Calculated properties

Q: What does r2SCAN+U+rVV10 give for CdCl2-type cobalt(II) chloride?
A: The main component Vzz of the EFG tensor at Co is 9.12 ×10²¹ V/m², the asymmetry parameter of the electric field gradient at Co is 0.00, the unsigned quadrupole coupling constant (QCC) of Co is 92.6 MHz, the highest ν_NQR(Co) is 19.8 MHz, the main component Vzz of the EFG tensor at Cl is -2.33 ×10²¹ V/m² and the asymmetry parameter of the electric field gradient at Cl is 0.00.

Q: What does r2SCAN give for Ge4 Ir3 La2 Nb1 (P-4m2)?
A: The main component Vzz of the EFG tensor at La is 3.53 ×10²¹ V/m², the asymmetry parameter of the electric field gradient at La is 0.21, the unsigned quadrupole coupling constant (QCC) of La is 17.6 MHz, the highest ν_NQR(La) is 3.75 MHz, the main component Vzz of the EFG tensor at Nb is 3.40 ×10²¹ V/m² and the asymmetry parameter of the electric field gradient at Nb is 0.00.

Q: What does r2SCAN+rVV10 give for Cl1 Cs6 F2 H3 (C2/m)?
A: The main component Vzz of the EFG tensor at Cl is 0.34 ×10²¹ V/m², the asymmetry parameter of the electric field gradient at Cl is 0.10, the unsigned quadrupole coupling constant (QCC) of Cl is 0.675 MHz, the highest ν_NQR(Cl) is 0.338 MHz, the main component Vzz of the EFG tensor at F is -0.124 ×10²¹ V/m² and the asymmetry parameter of the electric field gradient at F is 0.32.

Task: estimate the r2SCAN result for InNbF6 (R-3m).
Answer: main component Vzz of the EFG tensor at In 1.53 ×10²¹ V/m², asymmetry parameter of the electric field gradient at In 0.00, unsigned quadrupole coupling constant (QCC) of In 28.6 MHz, highest ν_NQR(In) 4.76 MHz, main component Vzz of the EFG tensor at Nb -1.64 ×10²¹ V/m² and asymmetry parameter of the electric field gradient at Nb 0.00

Task: estimate the r2SCAN result for Hf2 Mn1 Zr1 (Cmcm).
Answer: main component Vzz of the EFG tensor at Hf 4.34 ×10²¹ V/m², asymmetry parameter of the electric field gradient at Hf 0.33, unsigned quadrupole coupling constant (QCC) of Hf 353 MHz, highest ν_NQR(Hf) 74.9 MHz, main component Vzz of the EFG tensor at Zr -3.35 ×10²¹ V/m² and asymmetry parameter of the electric field gradient at Zr 0.79

Task: estimate the r2SCAN result for RbAu5 (P6/mmm).
Answer: main component Vzz of the EFG tensor at Rb 4.59 ×10²¹ V/m², asymmetry parameter of the electric field gradient at Rb 0.00, unsigned quadrupole coupling constant (QCC) of Rb 14.8 MHz and highest ν_NQR(Rb) 7.40 MHz

Q: What does r2SCAN+rVV10 give for Cl6 Ga1 U1 (C2/m)?
A: The main component Vzz of the EFG tensor at Ga is -1.15 ×10²¹ V/m², the asymmetry parameter of the electric field gradient at Ga is 0.10, the unsigned quadrupole coupling constant (QCC) of Ga is 4.76 MHz and the highest ν_NQR(Ga) is 2.38 MHz.

Task: estimate the r2SCAN+rVV10 result for C5H5CuN6O (P2_1/c).
Answer: main component Vzz of the EFG tensor at Cu 4.31 ×10²¹ V/m², asymmetry parameter of the electric field gradient at Cu 0.08, unsigned quadrupole coupling constant (QCC) of Cu 22.9 MHz, highest ν_NQR(Cu) 11.5 MHz, main component Vzz of the EFG tensor at O -13.8 ×10²¹ V/m² and asymmetry parameter of the electric field gradient at O 0.46